First-principles data

r²SCAN gives As3Ga4N (111) in P-43m (terminated by 3 Ga, with As3N beneath and, on the other side, Ga-terminated, with As3N beneath) a mean surface energy γ of 0.90 J/m² and a mean tensile surface stress τ (in-plane average) of 2.4 N/m. r²SCAN+rVV10 predicts that Bi2SbTe3Y6 (001) in C2/m (terminated by half a layer of Y, with Te and Y beneath and, on the other side, terminated by half a layer of Y, with Bi beneath) has a mean surface energy γ of 1.16 J/m² and a mean tensile surface stress τ (in-plane average) of 0.6 N/m. r²SCAN gives BiCaFeLaO6 (10-1) in Pc (O-terminated, with O, O and LaBiFe beneath and, on the other side, O-terminated, with O, O and Ca beneath) a mean surface energy γ of 0.72 J/m² and a mean tensile surface stress τ (in-plane average) of 1.5 N/m. r²SCAN gives RuSc2Zn3 (01-12) in R-3m (terminated by 2 Zn, with Sc beneath and, on the other side, Sc-terminated, with RuZn beneath) a mean surface energy γ of 1.65 J/m² and a mean tensile surface stress τ (in-plane average) of 1.3 N/m.